[r2SCAN] Au3Zr5 [P4/mmm, #123]: mean atomic volume = 20.8 Å³/atom
[r2SCAN] MnZr3Hf3Te2 [P-62m, #189]: mean atomic volume = 21.1 Å³/atom
[r2SCAN] Pd3IrY4 [P4/mmm, #123]: mean atomic volume = 21.0 Å³/atom
[r2SCAN] Ga3Ag6Sr2 [R-3c, #167]: mean atomic volume = 21.1 Å³/atom
[r2SCAN+rVV10] Rb3Ho2TmTe6 [C2/m]: mean atomic volume = 36.1 Å³/atom
[r2SCAN+rVV10] C22H22Cl2CuN2O8S2 [P-1, #2]: mean atomic volume = 10.1 Å³/atom
[r2SCAN+U] NiBiAc2O6 [C2/m, #12]: mean atomic volume = 14.5 Å³/atom
[r2SCAN+rVV10] CeBa3S7 [Imm2, #44]: mean atomic volume = 27.6 Å³/atom